First-principles data

Formula; System; Functional; Remark; Decadic logarithm of the rate of passage over the barrier (s⁻¹ per empty site) starting from gas at 1 Torr and 100 °C; Decadic logarithm of the rate of passage over the barrier (s⁻¹ per empty site) starting from gas at 1 Torr and 200 °C; Decadic logarithm of the rate of passage over the barrier (s⁻¹ per empty site) starting from gas at 1 Torr and 300 °C; Decadic logarithm of the rate of passage over the barrier (s⁻¹ per empty site) starting from gas at 1 Torr and 400 °C
α-cristobalite SiO2(101) with a single-silanol density of 4.9 nm⁻²; "reaction O-BCl2* + H2 → O-BHCl* + HCl (co-reactant's ligand exchange; following O-H* + BCl3 → O-BCl2* + HCl; the grafted B is bonded to one O of the surface), simulation cell of area 1.63 nm²"; transition-state theory on HSE06-D3(BJ)//r2SCAN+rVV10 with a CCSD(T) cluster correction; r2SCAN+rVV10 missed its lab check on barriers; -20.8; -15.6; -12.2; -9.9